Calculated properties

Crystal & Symmetry & Case & Functional & Calculated band-gap energy [eV] & lab value \\
\hline
Rb5KBr6 & Cm, no. 8 & - & DFT-HSE06 & 5.25 & - \\
PdSe$_6$I$_2$ & P-1 & nanosheet, number of layers: 3 & HSE06+D3 & 1.80 & - \\
VMoTaO6 & P-421m & (100) surface, 9.5 Å film & WC & 0.00 & - \\
Ba$_2$SiO$_4$ (dibarium silicate) & P2$_1$/m & - & r2SCAN+D4 & 5.35 & - \\
Mg4IrPtAl2 & P-6m2 & (11-20) surface, 4.3 Å film & DFT-r2SCAN & 0.00 & - \\
(001)-oriented TiAl$_8$ surface & I4/mmm & slab thickness = 7.8 Å & DFT-PBEsol & 0.00 & - \\
(11-20)-oriented MgPb$_2$S$_2$Se surface & P3m1 & slab thickness = 4.1 Å & DFT-HSE06 & 3.11 & - \\
(100)-oriented Hf$_2$CoSn surface & P2$_1$/m & slab thickness = 16.3 Å & DFT-r2SCAN & 0.00 & - \\
(11-20)-oriented SrIrZn$_2$ surface & R-3m & slab thickness = 8.6 Å & MS-B86bl & 0.00 & - \\
Pt2Cu5 & C2/c & (001) surface, 13.6 Å film & DFT-HSE06 & 0.00 & - \\
Ni$_3$B (trinickel boride) & Cmcm & (100) surface plane, slab thickness = 4.1 Å & HSEsol & 0.00 & bulk Ni3B (Pnma): band gap = 0 eV (a metal, no gap) \\
GaAl$_2$PSb$_2$ & Imm2 & - & GW (G0W0@HSE06) & 1.37 & - \\